Calculated properties

An O atom (in C6H19HfInN3O2; bonded to Hf and In; accepting an H bond from O) of the adsorbed product of the step In-O-H* + Hf(NMe2)4 → In-O-Hf(NMe2)3* + HNMe2 (earlier: InMe3 binds at O-H and loses Me as CH4, then H2O replaces the grafted group's Me with OH, releasing CH4 (twice)) on SiO₂(101) (α-cristobalite, single SiOH: 4.9 nm⁻²) (coverage 0.61 per nm²) was studied in PBEsol ΔSCF on r²SCAN+rVV10 geometries (remark: its lab check passed, but had no case like this; the product may have lower forms), where its O 1s XPS peak position on a binding-energy scale zeroed at the adsorbate-free surface's vacuum level and calibrated with one measured line equals 536.16 eV and its O 1s relative binding energy (substrate line set to zero) equals -1.78 eV. A surface O atom (bonded to Hf, and to Si of the adsorbate; accepting an H bond from O; level with the adsorbate-free surface's top heavy atom) beside the adsorbed product of the step O-H* + Si(OEt)4 → O-Si(OEt)3* + EtOH on HfO₂(1̄11) (monoclinic, hydroxylated, 2.3 terminal OH nm⁻² + 2.3 bridging OH nm⁻²) (coverage 0.76 per nm²) was studied in HSE06 ΔSCF on r²SCAN+rVV10 geometries (remark: its lab check passed, but had no case like this; the product may have lower forms), where its O 1s XPS peak position on a binding-energy scale zeroed at the adsorbate-free surface's vacuum level and calibrated with one measured line equals 535.16 eV and its O 1s relative binding energy (substrate line set to zero) equals -0.04 eV.